Simulation summary

Formula; Symmetry; Case; Theory; Remark; Result
Ba₃ZnO₄; Amm2; -; mBJ; -; "R(589 nm) 8.143 %; optical constant n at 589 nm 1.799; extinction coefficient at 589 nm 0.000; optical constant n at 193 nm 2.280; extinction coefficient at 193 nm 0.606"
Al4GaN4As; I-4m2; +3% uniaxial strain along [001]; MVS; doubtful; "R(589 nm) 5.085 %; optical constant n at 589 nm 1.541"
Ti2TaAl3; Cmmm; -; r²SCAN; -; "R(589 nm) 50.63 %; optical constant n at 589 nm 2.893; extinction coefficient at 589 nm 2.878; optical constant n at 193 nm 2.194; extinction coefficient at 193 nm 2.455"
Fe₂Pt; C2/m; -; r²SCAN; doubtful: the cells may differ in a second way, such as a distortion that only some of them made, so their differences needn't come from the stated change; "R(589 nm) 59.22 %; optical constant n at 589 nm 2.877; extinction coefficient at 589 nm 3.631; optical constant n at 193 nm 1.287; extinction coefficient at 193 nm 1.922"